Task: estimate the LDA on r²SCAN geometries result for glide on (111) with slip vector 1/6[11-2] in InP [F-43m, #216] (glide set, n-type, free carriers 10×10²⁰ /cm³) (remark: not checked against measurements).
Answer: unstable stacking-fault energy, relaxed only along the normal 1144 mJ/m² and GSFE at full slip (normal relaxation only) 20.6 mJ/m²

Q: What does LDA on r²SCAN geometries give for glide on (111) with slip vector 1/2[1-10] in InAs [F-43m, #216] (shuffle set, free-hole concentration of 10×10²⁰ cm⁻³) (remark: not checked against measurements)?
A: The γus (normal and lateral relaxation) is 666 mJ/m².

Q: What does PBEsol on r²SCAN geometries give for slip by 1/6[11-2] on (111) in SiC [F-43m] (in the glide set, with 2×10²⁰ free electrons per cm³) (remark: not checked against measurements)?
A: The unstable stacking-fault energy, relaxed only along the normal is 2919 mJ/m² and the GSFE at full slip (normal relaxation only) is 8.4 mJ/m².